DFT results

Y2Au3Si [Pmm2, No. 25], +1.5% (100) biaxial strain
functional: PBEsol
cell volume per atom: 20.5 Å^3/atom

SrCu6F8 [R-3]
functional: r2SCAN
conduction-band effective mass: 1.09 m0

Ti2SnS3Se3 [P3m1, No. 156]
functional: rev-vdW-DF2
DOS within ~0.2 eV of E_F: 0.207 states/eV per atom

BeZnPb2As4 [I-42m, No. 121]
functional: PBEsol+D3
DOS within ~0.2 eV of E_F: 0.073 states/eV per atom

Na2Li2CaBi2 [R-3m, No. 166]
functional: PET-MAD-S 1.6 (machine-learned potential)
remark: without LO-TO splitting
maximum zone-center phonon frequency (no LO-TO splitting): 336 cm^-1

W [Pm-3n, No. 223], [110] axis strained uniaxially by -1%
functional: PET-OMat-S (machine-learned potential)
strain energy: 1.482 meV per atom
σ (uniaxial, tension positive): -2.933 GPa

CoPd7Pt [Imm2, No. 44], (001)-layered antiferromagnetic order
functional: r2SCAN
net spin moment: 0.00 μB per atom

CoAl5 [P-3m1, No. 164], constrained to the PtAl5 lattice
functional: WC
DOS within ~0.2 eV of E_F: 0.494 states/eV per atom
spin polarisation in the vicinity of the Fermi level: -17.67 %
max. atomic spin moment m_s: 0.528 Bohr magnetons